Calculated properties

| formula | system | functional | remark | result |
|---|---|---|---|---|
| single Cu atom on free-standing ML 1T-PtSe2 with a top-bottom Se vacancy pair at the shortest possible separation | at the transition state for passing through | r2SCAN+rVV10 | - | vertical distance from the sheet midplane 0.60 Å; Cu Bader charge 0.36 e; Cu magnetic moment (Hirshfeld) 0.06 μ_B; spin moment of the whole cell (N↑ − N↓) 1 μ_B; shortest Cu–Pt interatomic distance 2.35 Å; shortest Cu–Se interatomic distance 2.46 Å |
| one Al atom on free-standing pristine monolayer 1T-HfSe2 | where it lands | r2SCAN+rVV10 | this method missed its lab check | vertical distance from the sheet midplane 3.22 Å |
| one Ag atom on free-standing pristine monolayer 1H-TaS2 | at the transition state for passing through | rev-vdW-DF2 | - | vertical distance from the sheet midplane 1.52 Å; Ag Bader charge 0.21 e; Ag magnetic moment (Hirshfeld) 0.00 μ_B; spin moment of the whole cell (N↑ − N↓) 0 μ_B; shortest Ag–S interatomic distance 2.28 Å; shortest Ag–Ta interatomic distance 2.81 Å |
| one Mn atom on free-standing monolayer h-BN with a divacancy | at the transition state for passing through | r2SCAN+rVV10 | - | vertical distance from the sheet midplane 0.00 Å; Mn Bader charge 1.19 e; Mn magnetic moment (Hirshfeld) 4.09 μ_B; spin moment of the whole cell (N↑ − N↓) 5 μ_B; shortest Mn–N interatomic distance 1.86 Å; shortest Mn–B interatomic distance 2.15 Å |
| one Na atom on unsupported 1H-MoS2 monolayer with three S columns removed around a single ring | where it lands | r2SCAN+rVV10 | this method missed its lab check | vertical distance from the sheet midplane 2.82 Å |
| single Ca adatom on suspended graphene containing a H-passivated divacancy, one H on each of its 4 edge atoms | at its deepest site | r2SCAN+rVV10 | - | vertical distance from the sheet midplane 1.34 Å; Ca Bader charge 1.49 e; Ca magnetic moment (Hirshfeld) 0.00 μ_B; spin moment of the whole cell (N↑ − N↓) 0 μ_B; shortest Ca–C interatomic distance 2.53 Å |
| one Co atom on free-standing monolayer h-BN with a single B vacancy | where it lands | r2SCAN+rVV10 | this method missed its lab check | vertical distance from the sheet midplane 0.98 Å |
| Sn atom adsorbed on divacancy-defective free-standing graphene | at its deepest site | r2SCAN+rVV10 | - | vertical distance from the sheet midplane 0.46 Å; Sn Bader charge 1.58 e; Sn magnetic moment (Hirshfeld) 0.00 μ_B; spin moment of the whole cell (N↑ − N↓) 0 μ_B; shortest Sn–C interatomic distance 2.05 Å |
| one Pd atom on suspended graphene with a C mono-vacancy under 2% tensile biaxial strain | where it lands | r2SCAN+rVV10 | this method missed its lab check | vertical distance from the sheet midplane 1.15 Å |
| one W adatom on unsupported graphene with a tri-vacancy | at the transition state for passing through | r2SCAN+rVV10 | - | vertical distance from the sheet midplane 0.00 Å; W Bader charge 1.68 e; W magnetic moment (Hirshfeld) 1.15 μ_B; spin moment of the whole cell (N↑ − N↓) 0 μ_B; shortest W–C interatomic distance 2.02 Å; energy penalty for distorting the sheet 2.53 eV |
| one W atom on free-standing monolayer 1H-MoS2 with a vacancy of one Mo and all its six S neighbours | at its deepest site | r2SCAN+rVV10 | a lower state that displaces an atom of the sheet isn't counted | vertical distance from the sheet midplane 0.34 Å; W Bader charge 0.68 e; W magnetic moment (Hirshfeld) 0.07 μ_B; spin moment of the whole cell (N↑ − N↓) 0 μ_B; shortest W–S interatomic distance 2.30 Å; shortest W–Mo interatomic distance 2.59 Å |
| single K atom on free-standing ML 1T-TiS2 with a top-bottom S vacancy pair at the shortest possible separation | where it lands | r2SCAN+rVV10 | this method missed its lab check | vertical distance from the sheet midplane 2.93 Å |
| one Pd atom on free-standing monolayer h-BN with a single B vacancy, at 2% biaxial tension | at the transition state for passing through | r2SCAN+rVV10 | - | vertical distance from the sheet midplane 0.00 Å; Pd Bader charge 0.79 e; Pd magnetic moment (Hirshfeld) 0.41 μ_B; spin moment of the whole cell (N↑ − N↓) 1 μ_B; shortest Pd–N interatomic distance 1.87 Å; energy penalty for distorting the sheet 0.91 eV |
| one Zr atom on free-standing monolayer h-BN with a single B vacancy | where it lands | r2SCAN+rVV10 | this method missed its lab check | vertical distance from the sheet midplane 1.42 Å |
| single Al atom on free-standing ML 1H-WSe2 with one empty Se column | where it lands | r2SCAN+rVV10 | this method missed its lab check | vertical distance from the sheet midplane 2.08 Å |
| one Mn atom on free-standing graphene with a trivacancy | where it lands | r2SCAN+rVV10 | this method missed its lab check | vertical distance from the sheet midplane 0.02 Å |